compound  symmetry  system  theory  bare plasma frequency from the r2SCAN functional, after any correction for spin-orbit effects [eV]
ThRh2Zn  P4/mmm  spin-orbit: if heavy  the bands' velocities (r2SCAN, with PBEsol's spin-orbit correction)  3.19
Lu3Se2Si  Immm, orthorhombic  spin-orbit: if heavy  the bands' velocities (r2SCAN, with PBEsol's spin-orbit correction)  4.27
AlHfZn2  P4/mmm, tetragonal  spin-orbit: if heavy  the bands' velocities (r2SCAN, with PBEsol's spin-orbit correction)  5.19